First-principles data

PBE run on LuTaO4 in I-4m2 finished: formation energy per atom = -3.3 eV/atom
LDA run on barium hydride in Pnma (remark: doubtful: it includes the strain energy of another functional's geometry) finished: formation energy per atom = -0.7 eV/atom; vs experiment: formation enthalpy -41 kcal/mol (orthorhombic)
MACE-MPA-0 (machine-learned potential) run on Zr-Pt-Ni-Sn compound Zr2PtNiSn2 in R3m finished: formation energy per atom = -0.8 eV/atom
LDA run on Cd4SSeTe2 in C2/m finished: formation energy per atom = -0.4 eV/atom
SevenNet-0 (machine-learned potential) run on Zr2CO in Imma finished: formation energy per atom = -1.7 eV/atom
PBE run on zirconium tantalum antimonide Zr3Ta3Sb4 in Amm2 finished: formation energy per atom = -0.2 eV/atom
r²SCAN run on ordered Na0.5Li0.5AuGe in Imm2 finished: formation energy per atom = -0.4 eV/atom
LDA run on Al2B2N3As in Cm finished: formation energy per atom = -0.8 eV/atom
SevenNet-l3i5 (machine-learned potential) run on magnesium zinc oxide Mg5ZnO6 in R3 finished: formation energy per atom = -2.4 eV/atom
PBEsol run on AuIn2Sn2 in I4/mmm finished: formation energy per atom = 0.0 eV/atom
SevenNet-0 (machine-learned potential) run on Na2GaBC2 in P-6m2 finished: formation energy per atom = 0.5 eV/atom
SevenNet-0 (machine-learned potential) run on ordered Ba0.5Ca0.5NbO3 in Amm2 finished: formation energy per atom = -2.7 eV/atom
r²SCAN run on ordered Ge0.5Sn0.5O2 in P21 (remark: doubtful: it includes the strain energy of another functional's geometry) finished: formation energy per atom = -1.6 eV/atom
PET-OMat-S (machine-learned potential) run on Ga3PAsSb in Imm2 finished: formation energy per atom = -0.3 eV/atom
r2SCAN+rVV10 run on ordered Mo2Se0.5S0.5 in P-3m1 (remark: doubtful: it includes the strain energy of another functional's geometry) finished: formation energy per atom = 0.1 eV/atom
PET-OMat-S (machine-learned potential) run on Al-Pb compound Al2Pb in Fm-3m finished: formation energy per atom = 0.5 eV/atom